At the r2SCAN+rVV10 level, zinc blende AlN doped with 4.17% Sb on the cation sites (relaxed lattice parameters and positions (zero stress), one Al46Sb2N48 SQS, no configurational averaging) (remark: not checked against measurements) shows an a of 4.394 Å.
According to r2SCAN+rVV10 on rev-vdW-DF2 geometries, an ordered monolayer of the sulfonic acid C6H6O3S (R-SO3H → RSO3* + ½ H2, R = phenyl) on pristine Mo(110) (surface density 3.58 molecules per nm², 1 in each cell) (remark: not checked against measurements) has a monolayer formation energy per molecule from the uncoated substrate and the vapor (negative values favorable) of -2.97 eV and a work function Φ of the uncoated substrate of 4.76 eV.